{"formula": "NiSi2", "case": "(111) thin film, about 12 Å thick, with V for the outermost Si", "xc": "revPBE", "WF [eV]": 3.16}
{"formula": "TiSnSe4", "case": "Sb_Sn in a sheet, 16.7% Sb", "xc": "GGA-PBEsol", "WF [eV]": 5.69}
{"formula": "Pd2SiGe(0 1 0) slab", "sg": "No. 26", "case": "18.5 Å film", "xc": "GGA-PBEsol", "WF [eV]": 4.41}
{"formula": "B20 CoGe(0 0 1) slab", "case": "4.6 Å film", "xc": "GGA-PBE", "WF [eV]": 4.40}
{"formula": "HfTaSi(0 1 0) slab", "sg": "No. 62", "case": "7.2 Å film", "xc": "GGA-PBEsol", "WF [eV]": 3.87}
{"formula": "In5P3Bi2(1 0 0) slab", "sg": "No. 119", "case": "6.6 Å film", "xc": "r²SCAN", "WF [eV]": 4.51}
{"formula": "L12 Pt3Mn", "sg": "Pm-3m", "case": "(111) surface, 6.8 Å film", "xc": "RPBE", "WF [eV]": 5.05}
{"formula": "ZrS", "case": "(10-10) thin film, about 12 Å thick", "xc": "GGA-PBEsol", "WF [eV]": 3.76}